{"formula": "Sr2LaNbO6", "sg": "#148", "xc": "DFT-PBEsol", "formation energy from the elements [eV per atom]": -3.1}
{"formula": "In2AlGaP3As", "sg": "#8", "case": "+1% biaxial strain in (010), no Poisson relaxation", "xc": "DD-r²SCANH", "computed VBM–CBM gap [eV]": 1.8}
{"formula": "SrCaAuSb", "sg": "#216", "xc": "DFT-HSE06", "atomic volume [Å3/atom]": 29}
{"formula": "SrCa3Zn2", "sg": "#123", "xc": "PET-OMAD-S (machine-learned potential)", "elastic stiffness coefficient c44 [GPa]": 16.77, "Voigt-Reuss-Hill Poisson ratio ν_VRH": 0.218, "vL (polycrystal) [km/s]": 3.858, "polycrystalline shear wave velocity [km/s]": 2.317, "θD from the mean sound velocity [K]": 244.3}